With r²SCAN, we obtain for Ru2ZnSi (Fm-3m) an energy of formation of -0.37 eV per atom. Calculations on Ag3Al (R3) with r²SCAN yield an energy of formation of -0.06 eV per atom. With r2SCAN+rVV10, we obtain for C10H14CdN8O2 (P-1) an energy of formation of -0.14 eV per atom. Calculations on SrZr2Se4 (Cmcm) with r2SCAN+rVV10 yield an energy of formation of -1.75 eV per atom. Calculations on Li3HTe (Pm-3m) with r²SCAN yield an energy of formation of -0.88 eV per atom. With r²SCAN, we obtain for Na4Ce3PmS8 (R-3m) an energy of formation of -2.09 eV per atom. Calculations on NbMnSi (P4/nmm) with r²SCAN yield an energy of formation of -0.57 eV per atom. Calculations on RbTi2SbO6 (C2/c) with r²SCAN yield an energy of formation of -2.61 eV per atom. With r²SCAN, we obtain for CsNa2NbO4 (I-42m) an energy of formation of -2.37 eV per atom. With r²SCAN, we obtain for PbPdIO6 (C2) an energy of formation of -0.58 eV per atom. With r2SCAN+U, we obtain for TlRa2Cu2CmO7 (Pmm2) an energy of formation of -2.00 eV per atom. Calculations on Pd5SnGe (P4/mmm) with r²SCAN yield an energy of formation of -0.52 eV per atom.